DFT results

V4Mo2O13 (P1)
functional: r²SCAN+U
density: 4.25 g/cm³
energy above competing phases: 101 meV/atom